DFT results

We ran HSE06 on BaSn₂Te₃ (space group No. 164) (uniaxial ε_[0001] = +2.4%, ε⊥ = 0) and found that its computed smallest direct gap is 1.037 eV, its energy relative to the unstrained cell is 3.850 meV/atom and its uniaxial stress, positive in tension is 1.458 GPa.
When rhombohedral perovskite potassium niobate (+0.75% shear, axes [112̄0] and [11̄00]) is calculated with HSE06 (remark: doubtful), the hole mass (harmonic mean over directions) is 1.605 m_e.
When Cl₄CsH₂Rb (space group No. 97) (at p = 0.5 GPa) is calculated with HSE06, the computed band gap is 6.72 eV.
We ran WC on WFe3Si2 (space group P4/mmm) and found that its density of states within about 0.2 eV of the Fermi level is 0.527 states/eV per atom.
When Al₄B₃GaSb₈ (space group No. 8) is calculated with GGA-PBEsol, the formation energy is 0.23 eV/atom.
When BaPb₂Te₃ (space group No. 164) (+1% biaxial (0001) strain at constant perpendicular cell length) is calculated with GLLB-SC, the mean electron effective mass is 0.22 m_e.
When ordered RuAs₁.₅P₀.₅ (space group No. 6) (under biaxial strain of -1.2% in the (001) plane) is calculated with GGA-PBEsol, the volume is 15.7 Å³/atom.
We ran rev-vdW-DF2 on SeO2 (space group Aea2) (remark: doubtful) and found that its hole mass (harmonic mean over directions) is 1.573 m_e.
When Al₄AuNiSr₂ (space group No. 38) (under biaxial strain of -2% in the (001) plane) is calculated with r²SCAN, the longest distance from Al to its first shell of neighbours is 2.965 Å and the strain normal to the (001) plane is 1.395 %.
When Br₃CoCs (space group No. 194) is calculated with HSE06, the net magnetic moment is 0.60 μB/atom.
When BeMg2Te3 (space group Cmc21) is calculated with GGA-PBEsol, the bulk modulus is 43 GPa.
When cesium manganese bromide (space group No. 194) is calculated with HISS (remark: not the ground state), the mean electron effective mass is 0.99 m_e.
We ran LDA on MnCu3Te2Se2 (space group Cmm2) and found that its density of states within about 0.2 eV of the Fermi level is 0.433 states/eV per atom, its spin polarisation near the Fermi level is 75.03 % and its largest spin moment on one atom is 2.937 μB.
When AgCa₂ScTe₄ (space group No. 10) is calculated with PET-MAD-S 1.6 (machine-learned potential), the shear modulus (Hill average) is 20.93 GPa, the Young's modulus (Hill average) is 54.83 GPa, the Poisson's ratio (Hill average) is 0.310, the longitudinal speed of sound in a polycrystal is 3.808 km/s, the transverse speed of sound in a polycrystal is 1.998 km/s and the elastic Debye temperature is 215.5 K.
We ran HSE06 on silver antimony telluride (space group No. 38) (cell parameters taken from AuSbTe₂) and found that its density of states within about 0.2 eV of the Fermi level is 0.268 states/eV per atom and its mean Fermi velocity is 6.842 10⁵ m/s.
When Co₃MnSe₂Te₂ (space group No. 35) is calculated with SevenNet-l3i5 (machine-learned potential), the shear modulus (Hill average) is 10.70 GPa, the Young's modulus (Hill average) is 30.43 GPa, the Poisson's ratio (Hill average) is 0.422, the longitudinal speed of sound in a polycrystal is 3.397 km/s, the transverse speed of sound in a polycrystal is 1.245 km/s and the elastic Debye temperature is 156.6 K.
When Cs₄CuRbSb₂ (space group No. 166) (uniaxial [11̄00] strain of -1%) is calculated with PET-MAD-S 1.6 (machine-learned potential), the volume is 43.5 Å³/atom.
When Y4SnPTe2 (space group Imma) is calculated with HSE03, the density of states within about 0.4 eV of the Fermi level is 0.242 states/eV per atom.
We ran WC on EuMgSb (space group I4/mmm) and found that its net magnetic moment is 2.33 μB/atom.
We ran MACE-MPA-0 (machine-learned potential) on BiNa₂Rb (space group No. 63) (remark: without LO-TO splitting) and found that its highest zone-center phonon frequency is 159 cm-1.
We ran GGA-PBEsol on Be₂STe₃Zn₂ (space group No. 25) (at p = 1 GPa) and found that its computed smallest direct gap is 1.458 eV.
When silver gallium oxide (space group No. 156) is calculated with MGGAC, the mean electron effective mass is 0.27 m_e.
When Ag₉Cr₂Ti (space group No. 123) (cell parameters taken from TiCr₂Pt₉) is calculated with LDA, the density of states within about 0.4 eV of the Fermi level is 0.598 states/eV per atom, the spin polarisation near the Fermi level is 7.98 % and the largest spin moment on one atom is 3.759 μB.
We ran GGA-PBEsol on Cl₆GeSr (space group No. 166) and found that its mean electron effective mass is 0.40 m_e.
We ran GGA-PBEsol on ordered Hg₀.₄Zn₀.₆Te (space group No. 119) (under biaxial strain of -1.5% in the (001) plane) and found that its energy relative to the unstrained cell is 2.554 meV/atom and its mean in-plane stress, positive in tension is -0.811 GPa.
We ran MACE-MPA-0 (machine-learned potential) on PbGe3SSe3 (space group Cm) (-2.25% uniaxial strain along [010]) and found that its volume is 24.8 Å³/atom.
We ran r²SCAN on In₃Sc₅ (space group No. 193) (remark: doubtful: it includes the strain energy of another functional's geometry) and found that its formation energy is -0.47 eV/atom.
When lead metavanadate (space group No. 162) (cell parameters taken from CaV₂O₆) is calculated with r²SCAN, the density of states within about 0.2 eV of the Fermi level is 0.140 states/eV per atom.
We ran PET-OMat-S (machine-learned potential) on CrPPdPt₄ (space group No. 123) and found that its shear modulus (Hill average) is 61.12 GPa, its Young's modulus (Hill average) is 165.2 GPa, its elastic constant C11 is 255.5 GPa, its elastic constant C12 is 181.2 GPa, its elastic constant C13 is 129.3 GPa and its elastic constant C33 is 274.6 GPa.
When AgFe₂Ni₄Pt (space group No. 123) is calculated with EAM (force field) (remark: without LO-TO splitting), the highest zone-center phonon frequency is 264 cm-1.
We ran GGA-PBEsol on Ga₃O₁₄Si₂TaZn₃ (space group No. 150) and found that its formation energy is -2.12 eV/atom.
We ran HSE06 on Ag₂Ba₂SSe₄Zr (space group No. 8) and found that its computed band gap is 0.93 eV.